AuCu2Pd6Sn3 in Pmmm, neutral Cu_Sn defect (next to 2 Au, 2 Cu and 8 Pd), 24-atom simulation cell
functional: DFT (PBEsol)
average DOS within approximately ±0.4 eV of the Fermi level: 0.339 states/eV per atom

ordered HfSSe0.25Te0.75 in P1
functional: rev-vdW-DF2
remark: doubtful: it relaxed to a cell whose proportions differ from the given one's by over 8%
average DOS within approximately ±0.4 eV of the Fermi level: 0.207 states/eV per atom

Hf2Mn3Fe in R-3m
functional: PBEsol+DMFT
largest local d moment surviving at long times in the paramagnet: 1.171 μB
max. instantaneous d moment: 2.345 μB

Mo2CrRuN4 in P-3m1, Cl substituting for N (next to 3 Mo and 3 Ru), 1 in 16
functional: r2SCAN meta-GGA
lattice constant a: 2.871 Å
c-axis lattice parameter: 11.85 Å
mean dopant–neighbour distance over the 6 closest atoms: 2.566 Å
relative change in mean atomic volume: 11.26 %

Na2Nb2Se3S in P3m1, (11-20) surface, 7.0 Å film
functional: r2SCAN meta-GGA
mean nearest-neighbour (NN) spacing: 2.582 Å
geometric slab thickness excluding atomic radii: 5.975 Å
shortest interatomic distance: 2.359 Å

Hf3ZrS4Te4 in Pm, sheet, 1 layer
functional: PET-MAD-S 1.6 (machine-learned potential)
remark: doubtful: it includes the strain energy of another functional's geometry
E_form: -1.39 eV atom⁻¹

HfRhPtIn, (100) film, about 8 Å thick, with Tl for the outermost In
functional: DFT (PBEsol)
vacuum work function: 4.31 eV

Bi2Li4Sr in R-3m
functional: DFT (PBEsol)
elastic stiffness constant C13: 8.69 GPa
elastic stiffness constant C33: 59.25 GPa
elastic stiffness constant C44: 17.68 GPa
isotropic Poisson ratio (VRH): 0.176
longitudinal sound velocity vl (polycrystalline): 3.367 km s⁻¹
polycrystalline shear wave velocity: 2.111 km s⁻¹

TiRu3Al2 in Cmmm
functional: PET-MAD-S 1.6 (machine-learned potential)
remark: without LO-TO splitting
highest optical phonon frequency at Γ: 336 1/cm

rock-salt GaTe, Zn_Ga defect, 1-in-27 replacement
functional: r2SCAN meta-GGA
remark: doubtful
substitution energy E_sub: -0.30 eV

ErTiGe in P4/nmm
functional: HSE06 hybrid DFT
calculated band gap: 0.00 eV

BiO12Sc6 in R-3
functional: SG4
calculated band gap: 0.00 eV

Cs2AgNbSe4 in Fddd, W substituting for Nb, 1 in 4
functional: revM06
total magnetization of the cell: 1 μB

Sc2Rh5P2 in P4/mmm, neutral P vacancy, 36-atom cell, from the pure elements
functional: r2SCAN meta-GGA
defect formation enthalpy ΔHf: 3.48 eV

I6Rb2Re in Fm-3m, (111) facet, 6.5 Å thick film
functional: DFT (PBEsol)
remark: not the ground state
maximum local spin moment: 2.134 μB

HfZr2S6 in P-31m
functional: rev-vdW-DF2
V/N: 22.2 Å^3/atom

As2Mg2Sr in P-3m1, (11-20) facet, 8.8 Å thick film
functional: DFT-LDA
electron affinity χ: 3.35 eV

S6SnTi2 in P-31m, In_Ti defect, 1-in-6 replacement
functional: PET-OMat-S (machine-learned potential)
remark: doubtful: it includes the strain energy of another functional's geometry
substitution energy E_sub: 3.27 eV

BaSrAgSb in F-43m
functional: PET-OMat-S+D3(BJ) (machine-learned potential)
V/N: 32.7 Å^3/atom

AlMg3Sc4 in P4/mmm, (110) facet, 7.4 Å thick film
functional: vdW-DF2
vacuum work function: 3.99 eV

ordered Sr0.5Ca0.5Ni2Sn in P-6m2, neutral V_Ni defect (7-fold site), 32-atom simulation cell
functional: rev-vdW-DF2
average DOS within approximately ±0.4 eV of the Fermi level: 0.663 states/eV per atom

ordered Hf2.5Ti1.5CN2 in P1
functional: HISS
average DOS within approximately ±0.4 eV of the Fermi level: 0.240 states/eV per atom

AuNi2Pt3 in P4/mmm, (110) facet, 7.7 Å thick film
functional: DFT-LDA
magnetic moment: 0.37 μ_B/atom

AgCl6Na2Sb in R3, Mn_Ag defect, 1-in-4 replacement
functional: r2SCAN meta-GGA
substitution energy E_sub: -0.35 eV